First-principles data

tetragonal Mg5Pd (#123) by DFT-r2SCAN -> mean Bader effective charge QB of Mg 0.52 e, mean Bader effective charge QB of Pd -2.59 e
hexagonal Sc6PdIn2 (#189) by DFT-r2SCAN -> mean Bader effective charge QB of Sc 1.29 e, mean Bader effective charge QB of Pd -3.13 e, mean Bader effective charge QB of In -2.30 e
orthorhombic Y5Rh2In4 (#55) by DFT-r2SCAN -> mean Bader effective charge QB of Y 1.53 e, mean Bader effective charge QB of Rh -1.74 e, mean Bader effective charge QB of In -1.04 e
tetragonal CePdGa6 (#123) by DFT-r2SCAN -> mean Bader effective charge QB of Ce 1.44 e, mean Bader effective charge QB of Pd -0.94 e, mean Bader effective charge QB of Ga -0.08 e